Simulation summary

| crystal | space group | functional | bulk modulus [GPa] |
|---|---|---|---|
| TaTi2Sb | P4/mmm, No. 123 | DFT (PBEsol) | 149 |